[PET-OMat-S (machine-learned potential)] Mg5ZnO6 (space group R32), biaxially strained by -1% in the (0001) plane: E(ε) − E(0) = 1.771 meV per atom, mean in-plane stress (negative in compression) = -2.529 GPa